Computed values

| Formula | Symmetry | Functional | Density of states at the Fermi level [per eV per atom] |
|---|---|---|---|
| orthorhombic magnesium iridium boride Mg2Ir2B | Cmmm | DFT-r2SCAN | 0.15 |
| CrRhTiO6 | P42nm | r2SCAN+U | 0.17 |
| orthorhombic intermetallic La5Ni2Al3 | Cmcm | DFT-r2SCAN | 0.84 |
| orthorhombic magnesium nickel germanide Mg3Ni2Ge2 | Pbcm | DFT-r2SCAN | 0.28 |
| hexagonal intermetallic Ca2Zn3Al6 | P-62m | DFT-r2SCAN | 0.31 |
| orthorhombic calcium gold antimonide Ca3AuSb2 | Pnma | r2SCAN+rVV10 | 0.29 |
| orthorhombic intermetallic SrPt2Al | Pnma | DFT-r2SCAN | 0.31 |
| monoclinic InSn2GeTe4 | P2/m | r2SCAN+rVV10 | 0.37 |
| tetragonal intermetallic VFe5Al2 | I4/mmm | DFT-r2SCAN | 0.60 |
| Ti3IrSe8 | R-3m | r2SCAN+rVV10 | 0.37 |
| rhombohedral titanium tin telluride Ti4SnTe8 | R-3m | r2SCAN+rVV10 | 0.56 |
| tetragonal intermetallic Zr5Mn4Cu | P4/mmm | DFT-r2SCAN | 0.76 |
| orthorhombic scandium bismuth selenide Sc3Bi2Se | Fddd | DFT-r2SCAN | 0.44 |
| tetragonal ordered Sr0.8Ca0.2Au | P4/mmm | DFT-r2SCAN | 0.66 |
| trigonal intermetallic CaMgPt2Ga2 | P-3m1 | DFT-r2SCAN | 0.41 |
| trigonal rubidium silver lead chloride Rb3Ag2PbCl9 | P-3m1 | r2SCAN+rVV10 | 0.35 |
| hexagonal ordered BaMg1.5Cd0.5 | P63/mmc | DFT-r2SCAN | 0.80 |
| FeCo7Ir2 | P-1 | DFT-r2SCAN | 0.66 |
| orthorhombic yttrium platinum silicide Y3Pt3Si2 | Pnma | DFT-r2SCAN | 0.43 |
| MnCr2AsO8 | Cmmm | r2SCAN+U | 0.18 |
| La5Au | Cm | DFT-r2SCAN | 1.05 |
| hexagonal intermetallic Hf6RhIn2 | P-62m | DFT-r2SCAN | 0.96 |
| ScZrAu2Zn2 | P-3m1 | DFT-r2SCAN | 0.54 |
| rhombohedral intermetallic Ca2Ag12Ga5 | R-3m | DFT-r2SCAN | 0.25 |